| Compound | Symmetry | Method | Cell volume per atom [Å³/atom] |
|---|---|---|---|
| cubic Bi$_2$Sn$_2$O$_7$ | - | HSE06 | 13.5 |
| Pb$_{26}$HgS$_{27}$ | Fm$\bar{3}$m, No. 225 | r2SCAN+rVV10 | 26.1 |